Simulation summary

With PET-OMat-S (machine-learned potential), we obtain for NbTiSi2 (Pmmm, no. 47) (remark: without LO-TO splitting) a top zone-centre optical mode of 388 cm-1.
Calculations on In4GaP3As2 (R3m) with PET-MAD-S 1.6 (machine-learned potential) yield a bulk elastic modulus of 62 GPa.
Calculations on B1 KBr with PBE yield a hole effective mass (harmonic mean over directions) of 1.357 m_e.
With PBEsol, we obtain for CSi3 (P3m1, no. 156) an elastic constant C13 of 92.02 GPa, an elastic constant C33 of 309.3 GPa and an elastic constant C44 of 63.83 GPa.
With SevenNet-0 (machine-learned potential), we obtain for GeSi9 (R3m, no. 160) ([1-100] axis strained by +2%, remaining dimensions unchanged) an elastic strain energy of 3.824 meV per atom and a tension-positive uniaxial stress of 2.889 GPa.
With r2SCAN, we obtain for Mo3SnTe8 (P-6m2, no. 187) a DOS within ~0.4 eV of E_F of 0.204 states/eV per atom.
Calculations on hexagonal close-packed Re with PBE yield a minimum optical phonon frequency ω_min at the Γ point (imaginary modes negative) of 83.65 cm-1.
With PBE, we obtain for La2RuAlO6 (P4/mmm, no. 123) (remark: doubtful) a net spin moment of 0.07 μB per atom.